Formula  Space group  System  Functional  Remark  Substitution energy [eV]
NbS  P3m1, trigonal  gadolinium incorporated on the niobium sublattice (Gd_Nb), 1 out of 18  DFT (PBEsol)  -  -1.1
Hf5TiC3N3  P3m1, trigonal  oxygen incorporated on the carbon sublattice (O_C) (site 1 of 3), 1 out of 9  SevenNet-l3i5 (machine-learned potential)  -  -3.2
Mg2Cd4S3Se3  P2/m, monoclinic  arsenic incorporated on the selenium sublattice (As_Se) (next to 2 Cd and 4 Mg), 1 out of 6  PBEsol+D3(BJ)  doubtful: it includes the strain energy of another functional's geometry  2.2
ThCr2Si2-type NpCo2Si2  -  aluminum incorporated on the silicon sublattice (Al_Si), 1 out of 10  DFT (PBEsol)  not the ground state  1.3
PbB2ZrO6  R-3, rhombohedral  bismuth incorporated on the lead sublattice (Bi_Pb), 1 out of 7  r²SCAN+rVV10  -  2.9
HfTi2GeO8  Immm, orthorhombic  phosphorus incorporated on the oxygen sublattice (P_O) (next to 1 Hf and 2 Ti), 1 out of 32  r²SCAN+D3(BJ)-ATM  -  7.7
MgV2O4  I41/amd  Na substituting for Mg, 1 in 4  r²SCAN+D3(BJ)-ATM  not the ground state  1.8
SrPdF4  I4/mcm  K substituting for Sr, 1 in 4  N12  doubtful: it includes the strain energy of another functional's geometry  4.5
beta-GaN  -  antimony incorporated on the gallium sublattice (Sb_Ga), 1 out of 16  DFT (r2SCAN)  doubtful  5.0
BaAu2O2  Fddd  La substituting for Ba, 1 in 6  AM05  doubtful: it includes the strain energy of another functional's geometry  0.2
rhombohedral LiNbO3  R3c, rhombohedral  indium incorporated on the lithium sublattice (In_Li), 1 out of 8  hybrid DFT (HSE06)  doubtful: it includes the strain energy of another functional's geometry  5.0
Mg2SiO4  P-3m1, trigonal  bismuth incorporated on the magnesium sublattice (Bi_Mg) (site 2 of 2), 1 out of 12  PET-OMat-S+D3(BJ) (machine-learned potential)  -  7.0
Hf2TiNbSi8  C222  Sc substituting for Hf, 1 in 8  AM05  doubtful: it includes the strain energy of another functional's geometry  0.4
WPt2  Immm, orthorhombic  indium incorporated on the tungsten sublattice (In_W), 1 out of 9  r²SCAN+SOC  doubtful: it includes the strain energy of another functional's geometry  0.5
theta-Al2O3  -  germanium incorporated on the oxygen sublattice (Ge_O) (site 2 of 3), 1 out of 36  DFT (PBEsol)  -  11.8
ZnIn2  Fm-3m, cubic  silver incorporated on the indium sublattice (Ag_In), 1 out of 16  TM  doubtful: it includes the strain energy of another functional's geometry  0.2